DFT results

ScBiO3 (space group #161), Fe-on-Sc substitution, 1/6 substitution
functional: PBE
substitution energy: 6.0 eV

AgCdVO4 (space group #62)
functional: PBE
formation energy: -1.6 eV/atom

InAl2NP2 (space group #156), (11-20) face, 3.7 Å thick layer
functional: PBE
surface energy: 0.2 J/m2

SrBiTe2F, freestanding sheet
functional: r2SCAN
remark: doubtful: the k-mesh, or the interpolation on it, may be too coarse
electron affinity: 4.5 eV

NiAs-type NiSe, (10-10) face, 6.3 Å thick layer
functional: LDA
mean distance to the nearest neighbour: 2.381 Å
distance between the film's outermost nuclei: 5.010 Å
shortest distance between two atoms: 2.366 Å

HgTe, (110) film, about 12 Å thick, with S for the outermost Te
functional: LDA
remark: doubtful: the gap is so narrow that the bands may be crossed or inverted
computed smallest direct gap: 0.078 eV

1:2 ordered perovskite Ba3MgNb2O9, neutral O vacancy defect (next to 1 Mg and 1 Nb), simulation box of 30 atoms
functional: LDA
remark: doubtful
net spin moment of the cell: 0.429 μB
largest spin moment on one atom: 0.151 μB

Ge15Si (space group #6), neutral Ge vacancy defect (site 14 of 15), supercell size: 32 atoms, chemical potential limit: Ge-rich
functional: PET-MAD-S 1.6 (machine-learned potential)
formation energy: 2.5 eV